Simulation summary

Rb2OsF6 [Fm-3m], (110) face, 12.2 Å thin film
functional: HSE12
remark: doubtful
magnetic moment: 0.00 μB per atom

Sm2O2S [P-3m1], (10-11) face, 8.9 Å thin film
functional: PBEsol
magnetic moment: 2.00 μB per atom

Cr2ZrS4 [C2/m], (001) face, 5.4 Å thin film
functional: BEEF-vdW
magnetic moment: 0.54 μB per atom

Fe3Co2NiGe3 [Amm2]
functional: r2SCAN
magnetic moment: 1.03 μB per atom

Ni5Ge [Cmme], (110) face, 4.0 Å thin film
functional: PBEsol
magnetic moment: 0.32 μB per atom

Cr3Co [Cmcm]
functional: r2SCAN
remark: doubtful
magnetic moment: 0.77 μB per atom

GdCuS2 [P21/c], (100) face, 12.5 Å thin film
functional: r2SCAN
magnetic moment: 1.75 μB per atom

NpAsTe [P4/nmm]
functional: PBEsol
magnetic moment: 1.19 μB per atom

Cs3RbRhO4 [Cm]
functional: M06-SX
magnetic moment: 0.33 μB per atom

Co3Ni [Pm-3m], (111) surface, 8.0 Å film
functional: r2SCAN
magnetic moment: 1.57 μB per atom

CaIrO3-type NaCoF3, (110) face, 8.5 Å thin film
functional: r2SCAN
magnetic moment: 0.60 μB per atom

Ta3Nb2Fe [Cmmm], (010) surface, 13.5 Å film
functional: r²SCAN+rVV10
remark: doubtful
magnetic moment: 0.15 μB per atom